1. AuBa2Ge3In4 (C222), Bi incorporated on the Ge sublattice (4-fold site), substituted fraction x = 1/9: r²SCAN lattice parameter a 7.124 angstrom, lattice parameter b 7.140 angstrom, lattice parameter c 10.81 angstrom, average nearest-neighbor distance at the 4-coordinate dopant site 3.030 angstrom, relative change in volume per atom 1.990 %
2. Ir3Co (C2/m), Pd substituting for Ir (next to 3 Co and 9 Ir), 1 in 27: PBEsol lattice parameter a 4.638 angstrom, lattice parameter b 2.677 angstrom, lattice parameter c 8.701 angstrom, average nearest-neighbor distance at the 12-coordinate dopant site 2.684 angstrom, relative change in volume per atom 0.105 %
3. PSiTe2Y4 (P2/m), In incorporated on the Si sublattice, substituted fraction x = 1/4: r²SCAN lattice parameter a 7.289 angstrom, lattice parameter b 4.199 angstrom, lattice parameter c 7.477 angstrom, average nearest-neighbor distance at the 6-coordinate dopant site 2.966 angstrom, relative change in volume per atom 1.204 %
4. Ti3IrRhIn3 (P3), Ru substituting for Rh, 1 in 6: r²SCAN lattice parameter a 7.311 angstrom, lattice parameter c 3.046 angstrom, average nearest-neighbor distance at the 11-coordinate dopant site 2.775 angstrom, relative change in volume per atom 0.009 %
5. Mo3O8Zn2 (P63mc), W incorporated on the Mo sublattice, substituted fraction x = 1/6: PBEsol (remark: doubtful: this method may have relaxed the cell to another structure than the given one) lattice parameter a 5.747 angstrom, lattice parameter c 10.42 angstrom, average nearest-neighbor distance at the 6-coordinate dopant site 2.016 angstrom, relative change in volume per atom 0.300 %
6. CuS3SnY (Ama2): r²SCAN lattice parameter a 10.29 angstrom, lattice parameter b 12.86 angstrom, lattice parameter c 4.001 angstrom
7. As2BaP (C2/m), Si incorporated on the P sublattice, substituted fraction x = 1/8: r²SCAN lattice parameter a 11.91 angstrom, lattice parameter b 8.018 angstrom, lattice parameter c 4.958 angstrom, average nearest-neighbor distance at the 3-coordinate dopant site 2.345 angstrom, relative change in volume per atom 0.325 %
8. As3Ga2In3P2 (Cm): HSE06 lattice parameter a 7.173 angstrom, lattice parameter b 4.142 angstrom, lattice parameter c 17.16 angstrom, ρ 5.069 g cm⁻³, mean nearest-neighbour distance 2.506 angstrom, mean interatomic distance between gallium and its 4 nearest neighbouring atoms 2.491 angstrom
9. Cu2CdSnTe4 (I-42m), Sb substituting for Cu, 1 in 8: r²SCAN lattice parameter a 6.356 angstrom, lattice parameter c 12.56 angstrom, average nearest-neighbor distance at the 4-coordinate dopant site 2.989 angstrom, relative change in volume per atom 4.870 %
10. Co2Ge2Y (Cmme), Zn incorporated on the Co sublattice (5-fold site), substituted fraction x = 1/12: r²SCAN lattice parameter a 5.676 angstrom, lattice parameter b 5.678 angstrom, lattice parameter c 9.715 angstrom, average nearest-neighbor distance at the 5-coordinate dopant site 2.501 angstrom, relative change in volume per atom 1.279 %
11. Mn2O7Ta2 (C2/m), Hf incorporated on the Ta sublattice, substituted fraction x = 1/6: r²SCAN (remark: not the ground state) lattice parameter a 6.612 angstrom, lattice parameter b 8.876 angstrom, lattice parameter c 5.350 angstrom, average nearest-neighbor distance at the 4-coordinate dopant site 1.970 angstrom, relative change in volume per atom -1.185 %
12. BeGeTe4Tl2 (I-42m), Bi incorporated on the Be sublattice, substituted fraction x = 1/4: r²SCAN lattice parameter a 8.582 angstrom, lattice parameter c 6.861 angstrom, average nearest-neighbor distance at the 4-coordinate dopant site 2.998 angstrom, relative change in volume per atom 3.389 %